Formula  Case  Method  Remark  Lower limit of the base-10 logarithm of the rate of uptake on oxidised W relative to that on SiO2 at 250 °C  Lower limit of the base-10 logarithm of the rate of uptake on oxidised W relative to that on SiO2 at 400 °C  Lower limit of the base-10 logarithm of the rate of uptake on oxidised W relative to that on SiO2 at 550 °C  Upper limit of lg(R_W,ox/R_SiO2) at T = 250 °C  Upper limit of lg(R_W,ox/R_SiO2) at T = 400 °C  Upper limit of lg(R_W,ox/R_SiO2) at T = 550 °C
W native oxide (a-WO3 model, OH coverage 4.1 nm⁻²) versus a-SiO2 (OH coverage 4.1 nm⁻²)  initial uptake of MoO2Br2 with no inhibitor, precursor at 10 Pa  transition-state theory on rev-vdW-DF2//r²SCAN+rVV10 (no better than guessing on published processes)  this method missed its lab check on sticking probabilities; first steps on ideal surfaces, not a film's selectivity; one patch of a glass that a learned potential made; the limits are for a further step that takes 1 s or no time; the slab has a lower form; this approach missed its lab check on selectivity  -1.9  -1.5  -1.2  3.3  2.6  2.1